PBEsol predicts that a Ga₃Y₄Zn(010) slab (space group No. 44) (film 6.4 angstroms in thickness) has a surface energy of 1.38 J/m^2.